{"compound": "amorphous InGaZnO4 of low density (5.24 g/cm³)", "system": "O atom (neighbours Ga at 1.87 Å (which has 4 O), In at 2.06 Å (4 O), Zn at 2.14 Å (4 O); 2.46 Å from the defect) at an O vacancy (charge +2; the missing O was bonded to 2 Ga and 1 Zn; nearest metals Zn at 1.7 Å, Ga at 2.6 Å, Ga at 2.8 Å, Ga at 3.6 Å and Ga at 3.7 Å)", "method": "LAK with a full core hole on r²SCAN geometries", "remark": "such values missed their lab check; a learned potential made the glass; includes a lasting rearrangement of the glass", "ΔE_onset (O K-edge XAS, relative to the same atom without the defect) [eV]": 0.04, "shift of the intensity-weighted mean energy of the O K-edge absorption vs. the same atom with the defect absent [eV]": -0.54}